crystal	space group	case	functional	remark	result	observed
CuInLa2Si2	No. 187	using the La2AgCuSi2 cell parameters	HSE06	-	N(E) within ~0.2 eV of E_F 0.576 states/eV per atom	-
Al2RhTi	No. 187	using the TiAgAl2 cell parameters	HSE06	-	calculated bandgap 0.00 eV	-
BiS2	No. 2	using the BiSe2 cell parameters	rVV10	-	mean nearest-neighbour distance 2.473 Å; avg. 1NN shell distance (S site) 2.954 Å	-
Cr2MnZr	No. 216	-	HISS	-	N(E) within ~0.2 eV of E_F 0.656 states/eV per atom; ⟨v_F⟩ 4.295 10⁵ m/s	-
AuSbSr2	No. 139	-	HSE06	-	cell parameter a 5.594 Å; unit-cell parameter c 7.880 Å; volumetric mass density 6.653 g/cc; mean nearest-neighbour distance 3.421 Å; average bond length from Sr to its 8 closest atoms 3.421 Å	-
Mo5NbRh2	No. 115	-	PET-OMAD-S (machine-learned potential)	without LO-TO splitting	top zone-centre optical mode 281 1/cm	-
V2Pd	C2/m	-	HSE06	-	N(E) within ~0.4 eV of E_F 0.713 states/eV per atom	-
V2IrC	R3m	+0.5% uniaxial strain along [11-20]	r²SCAN+SOC	-	N(E) within ~0.2 eV of E_F 0.495 states/eV per atom; ⟨v_F⟩ 3.149 10⁵ m/s	-
NiTi2W	No. 225	+1.5% [001] uniaxial strain, lateral dimensions fixed	HSE06	-	N(E) within ~0.2 eV of E_F 0.309 states/eV per atom; ⟨v_F⟩ 3.829 10⁵ m/s; elastic strain energy 3.127 meV atom⁻¹; uniaxial tensile stress (negative in compression) 4.621 GPa	-
β-Ga2O3	-	-	GW (G0W0@r²SCAN)	-	calculated E_g (direct) 4.584 eV	smallest direct gap 4.9 eV (β, ARPES)
Cs2F6InLi	No. 164	strained +1.5% in shear between [11-20] and [0001]	HSE06	-	lowest zone-centre optic mode frequency (negative when imaginary) 38.86 1/cm	-
CHfOZr	No. 123	-	PBEsol	-	bulk elastic modulus 244 GPa	-